DFT results

- TiNi2ZnAl4 (#139), vanadium on the Ti site, 1 in 4: r²SCAN+SOC (remark: doubtful: it includes the strain energy of another functional's geometry) substitution energy E_sub 0.53 eV
- Fe6PtNi2 (#12), (0 0 1) surface, 10.5 Å film: HSE06 hybrid DFT work function Φ 4.10 eV
- Pd8AgTe2 (#12), (1 1 0) surface, 7.8 Å film: r²SCAN-L density of states N(E) averaged over approximately E_F ± 0.2 eV 0.609 states/eV per atom
- Ta3W4Cr (#123), (1 1 0) surface, 8.9 Å film: DFT (PBEsol) surface formation energy 3.15 J/m2
- ZnCrAlS4 (#74), Ga(Al) defect, 1 in 4: PBEsol+DMFT largest paramagnetic-state d-shell local moment at long times 3.130 μB, largest instantaneous d-electron local moment 3.333 μB
- V3Cr5 (Im-3m), Ni substituting for Cr (next to 8 Cr), 1 in 20: DFT-LDA density of states N(E) averaged over approximately E_F ± 0.4 eV 0.839 states/eV per atom
- ordered In1.5Al0.5Se3 (#8), Hg(In) defect (4-fold site), 1 in 12: r²SCAN+rVV10 (remark: doubtful) net magnetic moment of the simulation cell (spin only) 1 μB
- Bi3Sb9Se10Cl2Te6 (P1), far pair: rVV10 calculated maximum bandgap in the neighbourhood of the Fermi energy 0.314 eV, calculated energy separation between the highest filled and lowest empty states 0.000 eV